crystal & symmetry & system & theory & formation energy [eV per atom] \\
\hline
KNb2O5 & P21/m & - & DFT-r2SCAN & -2.73 \\
Ba3Pt3F16 & P-1 & - & DFT-r2SCAN & -2.67 \\
Na10Pt3Au7 & R-3m & - & DFT-r2SCAN & -0.31 \\
NaLaTc2O6 & Pmn21 & - & DFT-r2SCAN & -2.30 \\
TiNiAl & P4122 & - & DFT-r2SCAN & -0.55 \\
Cu2WO6 & P42/mnm & - & DFT-r2SCAN & -1.27 \\
ThSbI & Pnma & non-spin-polarized & r2SCAN+rVV10 & -0.95 \\
Rb2LiSb & Cmcm & - & r2SCAN+rVV10 & -0.60 \\
Zr3N4 & P63 & - & DFT-PBE & -1.43 \\
LaTa3O9 & P4/mmm & - & DFT-r2SCAN & -3.25 \\
Pb2ZnF6 & Cmce & - & DFT-HSE06 & -2.41 \\
Cs2CoO3 & Cmcm & - & DFT-PBE & -1.25 \\